First-principles data

1. Mg$_{2}$SnSiO$_{6}$ (R3), neutral oxygen self-interstitial, 40-atom supercell, referenced to the pure elements: rSCAN (remark: doubtful: it includes the strain energy of another functional's geometry) formation energy 2.33 eV
2. BaSrZrGeO$_{6}$ (F$\bar{4}$3m), potassium replacing barium, 1/4 substitution: r2SCAN lattice constant a 8.002 Å, mean distance from the doped site to its 12 nearest neighbours 2.849 Å, change in volume per atom -0.524 %